Computed values

Compound & Case & Functional & Remark & Result \\
\hline
a-Si:H with 10 at.% H (H12Si108 model) & reaction Si-Si + H2 → Si-H + H-Si of one molecule with one Si-Si bond, at one 2.43 Å bond picked for a low product, with the attacked Si bonded to 4 Si, and the leaving Si to 4 Si at angles of 62°, 91° and 119° to the bond, in the product & r2SCAN+rVV10 & a learned potential made the glass & d(Si_attacked–Si_leaving) 3.37 angstrom; r(Si_attacked–H_mol) for the molecule's attacking atom 1.50 angstrom; distance between the attacking H of the molecule and the transferred H 5.00 angstrom; r(leaving Si···transferred H) 1.50 angstrom \\
hydrogenated amorphous silicon carbide (SiC:H) with 42% H (modelled as Si40C44H60) & reaction Si-Si + HCl → Si-Cl + H-Si of one molecule with one Si-Si bond, at one 2.4 Å bond picked as typical, with the attacked Si bonded to 1 H, 1 C and 2 Si, and the leaving Si to 3 C and 1 Si at angles of 89°, 111° and 119° to the bond, in the product & r2SCAN+rVV10 & the glass is a bond-switching model & d(Si_attacked–Si_leaving) 3.46 angstrom; Si···Cl separation of the attacked centre and the guest molecule's Cl 2.09 angstrom; separation between the incoming molecule's Cl and the transferred H 2.60 angstrom; r(leaving Si···transferred H) 1.50 angstrom \\